Computed values

## NbIrGa (P-6m2), 193Ir Mössbauer spectrum
DFT (r2SCAN) results
Ir Mössbauer isomer shift with respect to iridium metal: 0.37 mm/s

## IrNiSc2 (P4/mmm, tetragonal), Ir-193 Moessbauer spectrometry
DFT (r2SCAN) results
Ir Mössbauer isomer shift with respect to iridium metal: 1.36 mm/s

## BIr2LaZn2 (P4/mmm, tetragonal), Ir-193 Moessbauer spectrometry
DFT (r2SCAN) results
Ir Mössbauer isomer shift with respect to iridium metal: -0.21 mm/s

## IrO4Rb3 (I4/mmm, tetragonal), Ir-193 Moessbauer spectrometry
DFT (r2SCAN) results
Ir Mössbauer isomer shift with respect to iridium metal: 2.80 mm/s

## Ba8In2Ir (C2/m, monoclinic), Ir-193 Moessbauer spectrometry
DFT (r2SCAN) results
Ir Mössbauer isomer shift with respect to iridium metal: 2.03 mm/s

## CuIr2Zn8 (Immm, orthorhombic), Ir-193 Moessbauer spectrometry
DFT (r2SCAN) results
Ir Mössbauer isomer shift with respect to iridium metal: 0.03 mm/s

## Sr3IrIn3Ge2 (P-62m), 193Ir Mössbauer spectrum
DFT (r2SCAN) results
Ir Mössbauer isomer shift with respect to iridium metal: -0.07 mm/s

## IrNa3O4 (Cmmm, orthorhombic), Ir-193 Moessbauer spectrometry
DFT (r2SCAN) results
Ir Mössbauer isomer shift with respect to iridium metal: -0.04 mm/s

## Sr3Ir4Ga4 (I-43m), 193Ir Mössbauer spectrum
DFT (r2SCAN) results
Ir Mössbauer isomer shift with respect to iridium metal: 0.01 mm/s

## EuIrO6Sr3 (R-3c, rhombohedral), Ir-193 Moessbauer spectrometry
DFT (r2SCAN) results
Ir Mössbauer isomer shift with respect to iridium metal: -1.53 mm/s

## Ir4Sc3Y (P4/mmm, tetragonal), Ir-193 Moessbauer spectrometry
DFT (r2SCAN) results
Ir Mössbauer isomer shift with respect to iridium metal: 1.16 mm/s

## AlCaGaIr (C2/m, monoclinic), Ir-193 Moessbauer spectrometry
DFT (r2SCAN) results
Ir Mössbauer isomer shift with respect to iridium metal: 1.09 mm/s

## TiIr3B4 (P63/m), 193Ir Mössbauer spectrum
DFT (r2SCAN) results
Ir Mössbauer isomer shift with respect to iridium metal: 0.20 mm/s

## H5IrY (Immm, orthorhombic), Ir-193 Moessbauer spectrometry
DFT (r2SCAN) results
Ir Mössbauer isomer shift with respect to iridium metal: 0.52 mm/s

## Y5Ir2Ag (I4/mcm), 193Ir Mössbauer spectrum
DFT (r2SCAN) results
Ir Mössbauer isomer shift with respect to iridium metal: 2.57 mm/s

## IrPd5Zr6 (Immm, orthorhombic), Ir-193 Moessbauer spectrometry
DFT (r2SCAN) results
Ir Mössbauer isomer shift with respect to iridium metal: 2.67 mm/s

## La5IrAg2 (Pbam), 193Ir Mössbauer spectrum
DFT (r2SCAN) results
Ir Mössbauer isomer shift with respect to iridium metal: 3.16 mm/s

## ReIr3 (P63/mmc), 193Ir Mössbauer spectrum
DFT (r2SCAN) results
Ir Mössbauer isomer shift with respect to iridium metal: 0.29 mm/s

## Ba2GeIr (R3m, rhombohedral), Ir-193 Moessbauer spectrometry
r2SCAN+rVV10 results
Ir Mössbauer isomer shift with respect to iridium metal: 0.80 mm/s

## Cu3IrZr4 (R-3m, rhombohedral), Ir-193 Moessbauer spectrometry
DFT (r2SCAN) results
Ir Mössbauer isomer shift with respect to iridium metal: 2.49 mm/s

## PdIrSe4 (P2/m), 193Ir Mössbauer spectrum
r2SCAN+rVV10 results
Ir Mössbauer isomer shift with respect to iridium metal: -0.46 mm/s

## CuIrMg2 (Fm-3m, cubic), Ir-193 Moessbauer spectrometry
DFT (r2SCAN) results
Ir Mössbauer isomer shift with respect to iridium metal: 0.74 mm/s

## GeIr2SiSr (I4mm, tetragonal), Ir-193 Moessbauer spectrometry
DFT (r2SCAN) results
Ir Mössbauer isomer shift with respect to iridium metal: -0.42 mm/s

## CrIr3Na4S8 (R-3m, rhombohedral), Ir-193 Moessbauer spectrometry
DFT (r2SCAN) results
Ir Mössbauer isomer shift with respect to iridium metal: -0.94 mm/s

## BaGa4IrRh2 (R-3m, rhombohedral), Ir-193 Moessbauer spectrometry
DFT (r2SCAN) results
Ir Mössbauer isomer shift with respect to iridium metal: -1.16 mm/s

## Ba2IrO5 (Pnma), 193Ir Mössbauer spectrum
DFT (r2SCAN) results
Ir Mössbauer isomer shift with respect to iridium metal: 0.85 mm/s

## SrLaIr2Ga2 (P-3m1), 193Ir Mössbauer spectrum
DFT (r2SCAN) results
Ir Mössbauer isomer shift with respect to iridium metal: 1.28 mm/s

## Cr2IrTe6 (C2/m, monoclinic), Ir-193 Moessbauer spectrometry
r2SCAN+rVV10 results
Ir Mössbauer isomer shift with respect to iridium metal: -0.58 mm/s

## Sc6IrCu5 (Cmmm), 193Ir Mössbauer spectrum
DFT (r2SCAN) results
Ir Mössbauer isomer shift with respect to iridium metal: 2.14 mm/s

## Ir3SiY2 (R-3m, rhombohedral), Ir-193 Moessbauer spectrometry
DFT (r2SCAN) results
Ir Mössbauer isomer shift with respect to iridium metal: 0.58 mm/s

## Ba2CdIrO6 (Fm-3m, cubic), Ir-193 Moessbauer spectrometry
DFT (r2SCAN) results
Ir Mössbauer isomer shift with respect to iridium metal: 0.87 mm/s

## CuGd2Ir2 (Immm, orthorhombic), Ir-193 Moessbauer spectrometry
DFT (r2SCAN) results
Ir Mössbauer isomer shift with respect to iridium metal: 1.73 mm/s